Computed values

| compound | space group | system | method | result |
|---|---|---|---|---|
| Ti2Nb2C3 (titanium niobium carbide) | P-1, no. 2 | neutral niobium antisite on the titanium site, 28 atoms per supercell | SOGGA11 | electronic density of states near the Fermi level (within about 0.4 eV) 0.398 states/eV per atom |
| intermetallic NbAu2 | P6/mmm, no. 191 | gold-site silicon, 1-in-18 replacement | HISS | electronic density of states near the Fermi level (within about 0.4 eV) 0.342 states/eV per atom |
| intermetallic CaMgCu | Pbcm, no. 57 | neutral argon interstitial defect, 24 atoms per supercell | DFT (r2SCAN) | electronic density of states near the Fermi level (within about 0.4 eV) 0.474 states/eV per atom |
| NiAs-type NbS | - | - | SCAN+rVV10 | electronic density of states near the Fermi level (within about 0.4 eV) 0.604 states/eV per atom |
| Pd3B (palladium boride) | Pnma, no. 62 | palladium-site cobalt (14-fold site), 1-in-24 replacement | DFT (PBEsol) | electronic density of states near the Fermi level (within about 0.4 eV) 0.466 states/eV per atom; spin polarization around the Fermi energy -15.53 %; cell spin magnetic moment 1.129 μB; maximum spin magnetic moment on a single atom 1.208 μB |
| In2Al4N3P3 | P1, no. 1 | indium-site cadmium (site 1 of 2), 1-in-4 replacement | r2SCAN+SOC | electronic density of states near the Fermi level (within about 0.4 eV) 0.122 states/eV per atom |
| ordered Zr0.5Ti0.5Se2 | P2/m, no. 10 | selenium-site nitrogen (next to 2 Ti and 1 Zr), 1-in-16 replacement | optPBE-vdW | electronic density of states near the Fermi level (within about 0.4 eV) 0.237 states/eV per atom |
| intermetallic TiPd2 | I4/mmm, no. 139 | palladium-site lead, 1-in-18 replacement | DFT (r2SCAN) | electronic density of states near the Fermi level (within about 0.4 eV) 0.511 states/eV per atom |
| ordered W0.75Mo0.25 | C2/m, no. 12 | - | DFT (PBEsol) | electronic density of states near the Fermi level (within about 0.4 eV) 0.523 states/eV per atom |
| CaAg3Ga2 | P6/mmm | Si substituting for Ga, 1 in 12 | DFT (PBEsol) | electronic density of states near the Fermi level (within about 0.4 eV) 0.397 states/eV per atom |
| LaZr7Si4 (lanthanum zirconium silicide) | Immm, no. 71 | near configuration | DFT (r2SCAN) | electronic density of states near the Fermi level (within about 0.4 eV) 0.707 states/eV per atom; pair interaction energy (negative = attractive) -0.225 eV |
| Sr4Fe3IrSi4 (strontium iron iridium silicide) | P-4m2, no. 115 | neutral iron monovacancy (site 3 of 3), 24 atoms per supercell | DFT (r2SCAN) | electronic density of states near the Fermi level (within about 0.4 eV) 0.746 states/eV per atom |
| Sc4Sb2PS | P2/m, no. 10 | neutral scandium monovacancy (next to 2 P, 1 S and 3 Sb), 32 atoms per supercell | OFR2 | electronic density of states near the Fermi level (within about 0.4 eV) 0.325 states/eV per atom |
| ZrTi6N7 | R-3m | F substituting for N (site 1 of 4), 4.76% F | SOGGA | electronic density of states near the Fermi level (within about 0.4 eV) 0.399 states/eV per atom |
| Sc5As4Se | I4/m, no. 87 | - | DFT-LDA | electronic density of states near the Fermi level (within about 0.4 eV) 0.277 states/eV per atom |
| Ba3Rh7B2 (barium rhodium boride) | C2/m, no. 12 | neutral barium monovacancy (20-fold site), 36 atoms per supercell | DFT (r2SCAN) | electronic density of states near the Fermi level (within about 0.4 eV) 0.840 states/eV per atom |